First-principles data

Formula & Space group & Case & Method & Remark & Result \\
\hline
WAs2 (tungsten diarsenide) & No. 12 & (010) facet, 6.6 Å thick film & DFT (PBEsol) & - & average DOS within approximately ±0.2 eV of the Fermi level 0.562 states/eV per atom \\
Ga5Sr & No. 191 & (11-20) facet, 11.4 Å thick film & r2SCAN+SOC & doubtful & average DOS within approximately ±0.2 eV of the Fermi level 0.447 states/eV per atom \\
Mg7NiO8 & P4/mmm & neutral O vacancy (site 3 of 4), 32-atom cell, from the pure elements & DFT (r2SCAN) & - & defect formation energy 7.41 eV \\
Ni7Ge4 & P-6m2 & neutral Ge vacancy (10-fold site), 33-atom cell, Ni-rich & DFT-LDA & doubtful: it includes the strain energy of another functional's geometry & defect formation energy 0.87 eV \\
BiPd4La2Sb3 & No. 115 & neutral palladium-on-antimony antisite defect (Pd_Sb) (5-fold site), vs. pure elements, 30 atoms/cell & optPBE-vdW & doubtful: it includes the strain energy of another functional's geometry & defect formation energy 1.65 eV \\
Sc3NO3 & P21/m & Si substituting for N, 1 in 4 & DFT (PBEsol) & doubtful: the moment doesn't fit the electron count, so bands are partly filled on this k-mesh & net spin magnetization integrated over the cell 0.875 μ_B; largest single-site spin moment (m_max) 0.242 μ_B \\
NiMnCuGeO6 & No. 146 & - & DFT (PBEsol) & not the ground state; doubtful & formation energy referenced to the R3 phases of CuNi2GeO6 and CuMn2GeO6 -27.66 meV/atom \\
ZnCd2MgO4 & No. 12 & copper substituting for cadmium (Cu_Cd), substitution level 1/8 & DFT (PBEsol) & - & ΔE_sub 1.63 eV \\
CuVTa & No. 65 & - & DFT (r2SCAN) & - & cell volume per atom 14.4 Å³ per atom \\
TiHf2Se2Te4 & - & arsenic substituting for tellurium (As_Te) (next to 3 Hf) in a sheet, substitution level 1/12 & DFT (r2SCAN) & - & ΔE_sub 0.96 eV \\
Ga2In3P4As & No. 8 & neutral indium-on-gallium antisite defect (In_Ga) (site 1 of 2), vs. pure elements, 30 atoms/cell & PET-MAD-S 1.6+D3(BJ) (machine-learned potential) & - & defect formation energy 0.25 eV \\
Pb2Tl2Se3 & No. 2 & - & DFT (r2SCAN) & - & length of lattice vector a 4.357 Å; lattice constant b 7.032 Å; c-axis lattice parameter 7.600 Å \\
ordered SnS1.5Se0.5 & No. 156 & neutral missing selenium atom (V_Se), vs. pure elements, 24 atoms/cell & PBEsol+D3 & doubtful: it includes the strain energy of another functional's geometry & defect formation energy 1.56 eV \\
Ca3SiO & No. 74 & chromium substituting for calcium (Cr_Ca) (10-fold site), with 4.17% chromium & SCAN+rVV10 & - & net spin magnetization integrated over the cell 4.074 μ_B; largest single-site spin moment (m_max) 3.834 μ_B \\
HfBa2OS3 & No. 71 & bromine substituting for sulfur (Br_S) (next to 1 Hf), substitution level 1/15 & r2SCAN+rVV10 & doubtful: it includes the strain energy of another functional's geometry & ΔE_sub 0.39 eV \\
Ca5Au4In & P4/mmm & (110) surface, 10.1 Å film & HSE12s & doubtful: it includes the strain energy of another functional's geometry & surface energy σ 0.57 J/m^2 \\